Simulation summary

When Cd2 Zn1 (C2/m, no. 12) is calculated with DFT (r2SCAN) (remark: doubtful), the mean carrier speed at the Fermi energy is 13.19 10⁵ m/s.

When Ga1 Ta1 Ti1 W1 (F-43m, no. 216) (keeping the TiTaWAl lattice) is calculated with SCAN+rVV10 (remark: doubtful), the mean carrier speed at the Fermi energy is 1.948 10⁵ m/s.